{"formula": "Li₄OBr₂", "sg": "I4/mmm", "case": "(100)-oriented surface, film thickness 9.7 Å", "xc": "HSE", "EA [eV]": 1.53}